W4MoN5 (P-6m2), -1.5% equibiaxial strain in (11-20) by r2SCAN => cell length a 2.834 Å, unit-cell parameter c 14.25 Å, mass density 14.91 g/cc, average nearest-neighbor distance 2.156 Å, shortest center-to-vertex distance in the N coordination polyhedron 2.131 Å, longest N bond length in the first coordination shell 2.215 Å
NiCu3InBi (P3m1) by vdW-DF2 => DOS near EF (about ±0.2 eV) 0.418 states/eV per atom
LiFeS2 (I4_1/amd) by r2SCAN => DOS near EF (about ±0.2 eV) 0.410 states/eV per atom, degree of spin polarisation around EF -25.68 %, largest local spin magnetic moment μ_spin 3.008 Bohr magnetons
C24H10F24N10Ir2 (P-1) by rMGGAC (remark: doubtful) => electron band mass 4.98 m₀
B3Sb2As (P3m1) by r2SCAN => mass density 5.814 g/cc, average nearest-neighbor distance 2.168 Å, cell length a 3.615 Å, unit-cell parameter c 8.854 Å, average Sb-site bond length (4 nearest neighbors) 2.243 Å
CoCuSn6 (R-3) by r2SCAN (remark: without LO-TO splitting) => highest phonon wavenumber at q = 0 (without LO–TO splitting) 241 cm-1
MgAl2Se4 (Ima2), ordered Ima2 structure by HSE06 => relative energy E_rel (reference: P-42m ordering) 32.07 meV atom⁻¹
CuPTe3 (P4_2/mnm), -2.25% equibiaxial strain in (001) by MACE-MPA-0 (machine-learned potential) => cell volume per atom 28 Å³ per atom